With harmonic transition-state theory on r²SCAN+rVV10//rev-vdW-DF2, we obtain for the reaction Al(CH3)2Cl* → Al(CH3)Cl* + CH3* on Al/Ir-terminated IrAl(110) precovered with 2.9 CH2CHCH2 per nm² (1.02 nm² cell) (remark: the same calculation in rev-vdW-DF2 missed its lab check on clean surfaces' barriers; no saddle, and the path may rise further; may be too fast, as any rise to the separated fragments isn't counted) a log10 k_fwd (s⁻¹) at 200 °C of 7.9, a log10 k_fwd (s⁻¹) at 300 °C of 8.7, a log10 k_fwd (s⁻¹) at 400 °C of 9.3 and a log10 of the unblocked reaction probability per gas-surface encounter at 300 °C (no blocking by the layer) of 0.0.
Calculations on Hf/Ta(100) (single adatom) with RPBE (remark: the same calculation in r2SCAN+rVV10 missed its lab check on metal adatoms) yield an adatom binding energy relative to the free atom (negative = bound) of -5.146 eV.
Calculations on the aqueous cleavage of the Si-H bond of Si-H at a corner of a ten-atom cage cut from silicon and capped with H, as on a (111) face (a cluster model of silicon) by NH2O⁻ (3 added explicit waters, c(etchant) = 1 mol/L, along the associative path) with LC-ωPBE-D3(BJ)/SMD//B3LYP-D4 (remark: this method missed its lab check) yield a G(reactant complex) − G(separated reactants) at 25 °C of 23.2 kJ mol⁻¹, a relative Gibbs energy of TS1 (Si-O formation, 25 °C, separated reactants taken as zero) of 38.0 kJ mol⁻¹, a ΔG of the first intermediate (adduct) vs. separated reactants at 25 °C of 16.9 kJ mol⁻¹, a ΔG‡(TS2) with respect to the separated reactants for Si–H bond scission at 25 °C of 112.3 kJ mol⁻¹, a second-intermediate free energy referenced to the free reactants (bond broken, entering group bonded to the centre, 25 °C) of 83.5 kJ mol⁻¹ and a Gibbs free energy of TS3 (H transfer) relative to the separated reactants at 25 °C of 91.9 kJ mol⁻¹.
Calculations on a surface W atom (bonded to 10 W, and to O of the adsorbate; 0.1 Å above the adsorbate-free surface's top heavy atom; one of 3 alike) beside intact adsorbed Si(OEt)4 on bare W(110) (coverage 0.88 per nm²) with PBEsol ΔSCF on r²SCAN+rVV10 geometries (remark: its lab check passed, but had no case like this; partly dissociated, with a bond stretched by over 18%; at best metastable, as a reacted form is lower) yield an EB(W 4f7/2) (EF = 0, calibrated to one experimental line) of 31.36 eV and a W 4f7/2 core-level shift with respect to the substrate line of -0.03 eV.
With DFT-r2SCAN, we obtain for interphase-boundary diffusion of N along coincidence-matched Mo(110)/Ti-terminated TiN(111) (commensurate 14:13 interface supercell, rotated 0.8°, TiN strained 0.2%/-2.7%) (remark: this method missed its lab check; an idealized interface) a total activation energy for diffusion along [-111] of 2.24 eV, a total activation energy for diffusion along [1-12] of 2.24 eV, an activation energy in the easiest direction minus the bulk value of 1.45 eV and an activation energy in the easiest direction minus the bulk value, plus the segregation energy of -1.41 eV.
Calculations on H2(ads) → 2 H(ads) on Al/Co-terminated CoAl(110), CH3 precoverage 7.7 nm⁻² (lateral cell area: 0.91 nm²) with harmonic transition-state theory on r²SCAN+rVV10//rev-vdW-DF2 (remark: the same calculation in rev-vdW-DF2 missed its lab check on clean surfaces' barriers; the slab's lower magnetic state isn't used) yield a log10 of the reverse rate constant in s⁻¹ at 300 °C, per site at unit coverages of -6.3 and a log10 of the unblocked reaction probability per gas-surface encounter at 300 °C (no blocking by the layer) of -11.2.
With DFT-r2SCAN, we obtain for Be migration by the vacancy mechanism in V2N in P-31m (on V's site, paired with a vacancy of V) (remark: this method missed its lab check; a structure wasn't relaxed in its final electronic state) an activation energy of diffusion at a fixed vacancy concentration of 2.13 eV.
With r²SCAN+rVV10, we obtain for InCl3 precursor or reactant on an unpassivated monoclinic HfO2(-111) surface (molecular adsorbate, areal density 0.76 nm⁻²) (remark: not checked against measurements; counts from the monomer, though the vapour can be largely dimers) an energy of adsorption, negative when adsorption is favorable of -3.06 eV.
With DFT-HSE06, we obtain for the point defect Co_B in cubic BN (overall spin moment 2 μB when the defect charge is 0, 3 μB when it is -1) (remark: such energies were too low in their lab check) an Eem for electron capture at q = 0 (vertical, if radiative) of 3.11 eV, a vertical defect-to-conduction-band transition energy, initial charge -1 of 4.17 eV, an Eem^vert (h⁺ capture, initial q = -1) of 1.62 eV and a vertical optical ionization energy, hole to the valence band, initial charge state 0 of 2.68 eV.
With DFT-r2SCAN, we obtain for an O vacancy near the interface of SiO2 on the polar faces of 4H-SiC (3.1 Å into the amorphous SiO2 from interface 1, the Si face, (0001), of 4H-SiC against SiO2) (remark: one site in one model; the same calculation in HSE06 missed its lab check) a (+2/0) charge transition level above the VBM of 4H-SiC of 0.16 eV.
Calculations on In_Al near the a-Al2O3/a-InGa3Zn2O8 interface (at a depth of 2.3 Å in amorphous Al2O3 from interface 2, 4-fold coordinated by O) with DFT-HSE06 (remark: one site in one model; a metastable level; involves a charge at which the stack's own anions bond to each other; this method missed its lab check; includes rebonding) yield a mass-weighted displacement ΔQ between charge states +2 and +1 of 9.1 amu^½ Å.
Calculations on an O vacancy holding one H (charge 0; as H on metal; the missing O was bonded to 1 In, 1 Ga and 1 Zn; nearest metals Ga at 2.0 Å, In at 2.1 Å, Zn at 2.5 Å, Zn at 3.3 Å and Zn at 3.7 Å) in a-In–Ga–Zn–O with cation ratio In:Ga:Zn = 5:1:6 with HSE06 on r²SCAN geometries (remark: not checked against measurements; a learned potential made the glass; it may ionize in a larger cell; this form is never the stable one in HSE06) yield an rms EPR linewidth ΔB_rms (whole pattern, In, Ga and H hyperfine structure) of 547.6 mT, an rms width of the whole ESR spectrum from In, Ga and H hyperfine coupling with the dominant nucleus omitted of 11.3 mT and an unpaired-spin participation ratio relative to the cell size (about 160 atoms) of 0.031.
Calculations on the reaction Hf(MeCp)(NH)* → Hf(NH)* + (MeCp)* on Hf/N-terminated HfN(100) with RPBE//rev-vdW-DF2 (remark: this method puts whole depositions too far uphill) yield a reaction energy for separately adsorbed reactants and products of 1.37 eV.
Calculations on a free-standing 4-cation-layer (0001) slab of hexagonal P-3m1 La2O3 (indexed with a = 3.9 Å, b = 3.9 Å, c = 6.1 Å, clean slab biaxially strained by -2%) with one-shot HSE06 on r²SCAN+rVV10 orbitals and geometries (remark: this method missed its lab check; the k-mesh can miss a band edge) yield a mean bulk-based ionization potential (IP) of the top and bottom surfaces of 6.67 eV.
With rev-vdW-DF2, we obtain for the reaction Rh(hfac)(CO)2* → Rh(CO)2* + hfac* on Rh(211) precovered with 5.6 Al per nm² (1.78 nm² cell, hfac: hexafluoroacetylacetonate) (remark: DFT didn't follow the whole path) a dTS(Rh-O), breaking bond of 2.60 angstrom, a ν_imag of the transition state (magnitude, slab frozen) of 51 cm⁻¹, a Bader charge on the adsorbate in the transition state (net) of -2.47 e and a change in forward activation energy on including zero-point energy of -0.09 eV.
Calculations on the reaction Y* + CF3COOH(g) → Y(CF3COO)* + H* (on O) at a top Y atom (originally bonded to 5 O) on clean Y2O3(111) slab with the bixbyite structure (A = 1.94 nm² per surface cell) with HSE06-D3(BJ)//r²SCAN+rVV10 (remark: not checked against measurements; a state may be metastable) yield a ligand-uptake reaction energy of -3.06 eV.
With r²SCAN+rVV10, we obtain for the band of the umbrella of CH3 bonded to C (mixed with the antisymmetric deformation of CH3 bonded to C; one mode per cell) at the reacting site after the step Pt(MeCp)Me3 → Pt(MeCp)Me2* + Me* on bare Ir(111) surface (A_cell = 1.0 nm²) (remark: such values missed their lab check in r2SCAN+rVV10; other bonds also changed, which the equation doesn't show; the product may have lower forms) a harmonic wavenumber of 1360 cm⁻¹ and a harmonic freq. (deuterated, H → D) of 1011 cm⁻¹.
Calculations on the point defect Ag_i in sphalerite SeZn with DFT-HSE06 (remark: a lower state may be missing; this method missed its lab check) yield a highest stable charge q of 1 e and a q_min (lowest stable charge state) of 0.00 e.
Calculations on Si-substituted BP (F-43m, P-site dopant fraction 6.25%, dopant concentration 2.7×10²¹ cm⁻³) (without spin-orbit coupling, periodic arrangement of neutral dopant atoms, undoped bulk r2SCAN cell dimensions) with TASK on r²SCAN geometries (remark: not checked against measurements) yield a Fermi level depth below the valence band maximum (undoped host, rigid-band approximation, same hole concentration) of 0.623 eV and a density of states at EF with the host bands unperturbed and EF shifted to give the same hole concentration of 7e+21 per eV per cm³.
Calculations on an ordered monolayer of the carboxylic acid C11H5F17O2 (R-COOH → RCOO* + ½ H2, R = 1H,1H,2H,2H-perfluorodecyl) on bare RuAl(110) (2.66 molecules per nm², 1 per cell) with r²SCAN+rVV10 on rev-vdW-DF2 geometries (remark: this kind of calculation missed its lab check; r2SCAN+rVV10's magnetism here may be an artefact; such changes were mostly too negative) yield a work function change upon coating of -0.51 eV.
With HSE06 on r²SCAN geometries, we obtain for an O atom (bonded to 2 In and 2 Ga; 3.15 Å from the defect) at interstitial H (charge -1; as a hydroxyl; nearest metals Ga at 2.6 Å, In at 2.7 Å, Ga at 2.8 Å, Ga at 2.9 Å and Ga at 3.2 Å) in amorphous InGaO_x (In/Ga = 1/5) (remark: such values missed their lab check; a learned potential made the glass; metals trap two of the electrons, and in HSE06 such forms are almost never as stable as charge +1; includes a lasting rearrangement of the glass) a C_Q (e²qQ/h) of ¹⁷O of -1.42 MHz.
With r²SCAN with a full core hole, we obtain for an O atom (neighbours Zn at 1.87 Å (which has 3 O), Zn at 1.96 Å (4 O), Zn at 1.97 Å (5 O), In at 2.26 Å (5 O); 2.96 Å from the defect) at an O vacancy (charge +2; the missing O was bonded to 1 Ga and 2 Zn; nearest metals Zn at 2.4 Å, Zn at 2.5 Å, Ga at 3.0 Å, Zn at 3.1 Å and Ga at 3.3 Å) in amorphous In-Ga-Zn oxide (In:Ga:Zn = 1:1:2) (remark: such values missed their lab check; a learned potential made the glass) a change in oxygen K-edge X-ray absorption onset energy from that of the same atom without the defect of -0.51 eV and a change in oxygen K-edge X-ray absorption centroid energy from that of the same atom without the defect of 0.13 eV.
Calculations on aqueous-phase scission of the silicon–nitrogen bond in Si(OH)3-N(CH3)SiH3 (a molecular model for SiCN) by H3PO4 (3 added explicit waters, c(etchant) = 1 mol/L, along the associative path) with ωB97M-V/SMD//B3LYP-D4 (remark: this method missed its lab check; the change with temperature is unreliable; ωB97M-V's Si-N barriers are far below those from measured etch rates) yield an activation free energy at 80 °C (largest rise from the reactants or any earlier minimum) of 44.0 kJ mol⁻¹, a lg(k/s⁻¹) per bond from Eyring theory at 80 °C and c(etchant) = 1 mol/L of 6.4, an activation free energy at 160 °C (largest rise from the reactants or any earlier minimum) of 62.2 kJ mol⁻¹ and a lg(k/s⁻¹) per bond from Eyring theory at 160 °C and c(etchant) = 1 mol/L of 5.5.
Calculations on interstitial O in amorphous InGaZnO4 (cooling rate of 3 × 10¹² K/s) with DFT-HSE06 (remark: a learned potential made the glass; not checked against measurements; it may sooner change its charge at some sites; a lower hop is often missed) yield a standard deviation over sites of the lowest single-hop barrier (charge -2, the spare oxide ion moves on) of 0.36 eV.
Calculations on the decomposition of surface-bound CH3NH to surface-bound CH3N and hydrogen adatom on Pt(111) with rev-vdW-DF2 (remark: not checked against measurements) yield a reaction energy for separately adsorbed reactants and products of -0.30 eV.
With PBEsol (partly with r²SCAN force constants) + T-matrix and Boltzmann transport, we obtain for the point defect I_C in β-CSi (charge state +1, free-carrier scattering neglected, defect concentration 1 × 10²⁰ cm⁻³, T = 300 K, RTA) (remark: the same calculation in r2SCAN missed its lab check on dopants that give free carriers; the defect's scattering is probably a little low; may not be converged in the phonon mesh; from a small supercell, whose images affect the defect strongly) a phonon frequency at 50% cumulative lattice thermal conductivity of 4.8 THz and a cutoff phonon mean free path for 50% accumulation of κ_lat of 130 nm.
With RPBE, we obtain for the NiAl(110)-supported Pd_2 cluster (bare support) (most stable cluster geometry obtained, surface reaction not included) (remark: the same calculation in r2SCAN+rVV10 missed its lab check) a −E_form per atom of the adsorbed cluster, relative to isolated adatoms (positive = stable) of 0.05 eV, an energy required to detach a single atom from the cluster onto the bare surface as an isolated adatom of 0.10 eV and a per-atom atomization energy of the supported cluster, to free atoms and the bare surface of 3.24 eV.
Calculations on a 3-atom Ag cluster on α-cristobalite SiO2(101) with 2.4 OSiMe3 and 2.4 OH per nm² (lowest form found, unreacted with the surface) with DFT-PBEsol (remark: the same calculation in r2SCAN+rVV10 missed its lab check; may include a change of the surface itself; an atom lies within the surface) yield an energy per metal atom referenced to the bulk phase of the metal of 1.80 eV and a per-atom atomization energy of the supported cluster, to free atoms and the bare surface of 1.29 eV.
With HSE06 on r²SCAN geometries, we obtain for an O atom (bonded to 2 In and 2 Zn; 3.59 Å from the defect) at interstitial H (charge +1; as a hydroxyl; nearest metals Zn at 2.5 Å, In at 2.6 Å, In at 2.7 Å, In at 2.9 Å and In at 3.1 Å) in amorphous InZnO_x (In/Zn = 5/1) (remark: such values missed their lab check; a learned potential made the glass) a C_Q (e²qQ/h) of ¹⁷O of 2.79 MHz.
Calculations on an O atom (bonded to 2 In and 1 Ga at 1.84 to 2.24 Å) in amorphous InGaO_x (In/Ga = 1/1) (no defects, quench #6) with LAK on r²SCAN geometries (remark: such values missed their lab check; a learned potential made the glass) yield a C_Q (e²qQ/h) of ¹⁷O of 4.26 MHz.
With HSE06-D3(BJ)//r²SCAN+rVV10, we obtain for the reaction Zr(OH)3* + F* + H2O(g) → Zr(OH)4* + HF(g) at a top Zr atom (originally bonded to 6 F; already out on the surface, 6.4 Å from its lattice site) on fluorinated monoclinic ZrO2(-111), with 18.0 F per nm² (in a rebuilt form of the surface, 1.33 nm² cell) (remark: not checked against measurements; a state may be metastable; includes a rearrangement of the surface; the surface has many rebuilt forms, and lower ones may exist; the surface is metastable, as it has a lower form) a ligand-uptake reaction energy of 0.19 eV.
Calculations on the Al_Zr-F_O complex in monoclinic O2Zr (charge +1, spin 1/2, on the O site with 3 Zr at a mean 2.09 Å, about C1 symmetry, nucleus: O with 1 Al at 1.93 Å and 3 Zr at 2.24 to 2.77 Å, 2.38 Å from the atom with the most spin) with r²SCAN on HSE06 geometries (remark: a lower, rearranged state exists) yield a ¹⁷O quadrupole coupling constant of -3.43 MHz and a net unpaired spin inside the atomic Voronoi polyhedron of 0.219 electrons.